Calculated properties

HSE06 + spin-orbit coupling gives Li2BaCd2Ge2 in R-3m a n$_{i}$ at room temperature of 8.2e+20 per cm³, a n$_{i}$ at 600 K of 8.5e+20 per cm³ and a n$_{i}$ at 900 K of 9.1e+20 per cm³. r2SCAN predicts that C15 TaV2 in Fd-3m (at 300 K) has an ω at 50% κ$_{ph}$ accumulation of 72 cm-1 and an ω at 90% κ$_{ph}$ accumulation of 199 cm-1. HSE06 + spin-orbit coupling gives hole-type charge carriers in monoclinic BiZnBa$_{2}$As in P2$_{1}$/m a thermopower S with 1e+18 carriers/cm³ at 600 K of 407 uV/K, a thermopower S with 1e+19 carriers/cm³ at 600 K of 233 uV/K and a thermopower S with 1e+20 carriers/cm³ at 600 K of 97 uV/K. r2SCAN gives SD-Li$_{2}$PO$_{2}$N (at 300 K) a phonon thermal conductivity of 19 W/m-K, a κ$_{L}$ (isotopically pure) of 19 W/m-K, a phonon thermal conductivity κ$_{ph}$ in grains of size 100 nm of 11 W/m-K, a lattice component of thermal diffusivity of 6.9 mm²/s, a volumetric specific heat at constant volume of 2.71 MJ/(m³ K) and a specific-heat-weighted anharmonic phonon linewidth in percent of frequency of 1.0. r2SCAN predicts that MgInAlS4 in I-4 has a square root of the c-axis mean-square displacement (MSD) of Mg at 298 K of 0.130 angstrom, a u$_{rms}$,⊥c(Mg, 298 K) of 0.111 angstrom, a square root of the c-axis mean-square displacement (MSD) of In at 298 K of 0.116 angstrom, a u$_{rms}$,⊥c(In, 298 K) of 0.105 angstrom, a square root of the c-axis mean-square displacement (MSD) of Al at 298 K of 0.098 angstrom and a u$_{rms}$,⊥c(Al, 298 K) of 0.110 angstrom. HSE06 + spin-orbit coupling gives omeiite (OsAs2) in Pnnm a thermopower of the undoped material at 600 K assuming DOS-proportional scattering of -687 uV/K and a thermopower of the undoped material at 900 K assuming DOS-proportional scattering of -490 uV/K. r²SCAN+U gives trigonal NbFe$_{2}$Ba$_{3}$O$_{9}$ in P-3m1 a square root of the c-axis mean-square displacement (MSD) of Ba at 298 K of 0.070 angstrom, a u$_{rms}$,⊥c(Ba, 298 K) of 0.070 angstrom, a square root of the c-axis mean-square displacement (MSD) of Fe at 298 K of 0.064 angstrom, a u$_{rms}$,⊥c(Fe, 298 K) of 0.064 angstrom, a square root of the c-axis mean-square displacement (MSD) of Nb at 298 K of 0.054 angstrom and a u$_{rms}$,⊥c(Nb, 298 K) of 0.054 angstrom. r2SCAN gives SrHf(PO4)2 in C2/c a static dielectric constant κ of 9.1.